First-principles data

When the reaction C2H3O2* + H* → AcOH at a full inhibitor layer of acetic acid (bound by AcOH + OH* → C2H3O2* + H2O; 5.4 per nm²) on amorphous Al2O3 with 7.2 OH per nm² (1.11 nm² cell) is calculated with ωB97M-V//r2SCAN+rVV10 (remark: r2SCAN+rVV10 missed its lab check on layers' densities and losses; an unconfirmed saddle; one patch of a glass that a learned potential made; the slab has a lower form), the reaction barrier is 1.78 eV.
We ran RPBE//r2SCAN+rVV10 on the etch step (*Si)SiF3 + H2O(g) → *SiH + SiF3(OH)(g) (H2O breaking the last Si-Si back bond; once the site has reacted with 2 HF) on Si(111), with one H on each top Si atom (1.15 nm² cell) (remark: r2SCAN+rVV10 missed its lab check on barriers; a lower path may exist) and found that its activation energy E<sub>a</sub>, referenced to the adsorbed state is 1.78 eV, its TS energy relative to separated reactants is 1.80 eV and its reverse activation energy from the adsorbed products is 3.21 eV.
We ran RPBE//r2SCAN+rVV10 on the reaction O-SiH3* + O3 → O-SiH2(OOOH)* (oxidant's insertion; following O-H* + SiH3(NiPr2) → O-SiH3* + HNiPr2; the grafted Si is bonded to one O of the surface) on alpha-cristobalite SiO<sub>2</sub> (101) surface, single silanol coverage 4.9 /nm² (slab model with a 1.63 nm² lateral cell) (remark: not checked against measurements; one determinant describes ozone poorly) and found that its E<sub>a</sub> (relative to the adsorbed state) is 0.38 eV, its transition state energy with respect to the isolated reactants is 0.45 eV, its activation energy of the reverse reaction is 3.47 eV and its energetic span δE, max(E<sub>j</sub> − E<sub>i</sub>) with state j after state i is 0.45 eV.
When the reaction Si-H* + BuSH → Si-SBu* + H2 (BuSH = butanethiol) on Si0.5Ge0.5(100)-(2×1), with one H on each dimer atom (1.22 nm² cell) is calculated with rev-vdW-DF2//r2SCAN+rVV10 (remark: r2SCAN+rVV10 missed its lab check on barriers; one random arrangement of the alloy), the activation energy E<sub>a</sub> referenced to the adsorbed state is 1.46 eV and the TS energy relative to separated reactants is 1.08 eV.
When the etch step (*N)2(*NH)SiF + H2O(g) + H2O(g) → (*N)2SiF(OH)···*NH2 + H2O(g) (H2O adding across the Si-N back bond (to *NH), with a second H2O as the proton's relay) on β-Si<sub>3</sub>N<sub>4</sub> (0001) slab with 6.0 surface NH<sub>2</sub> and 6.0 surface NH per square nanometer (periodic surface cell, 1.50 nm² in area) is calculated with RPBE//r2SCAN+rVV10 (remark: r2SCAN+rVV10 missed its lab check on barriers; a lower path may exist), the activation energy E<sub>a</sub>, referenced to the adsorbed state is 2.15 eV, the TS energy relative to separated reactants is 1.80 eV and the reverse activation energy from the adsorbed products is 0.68 eV.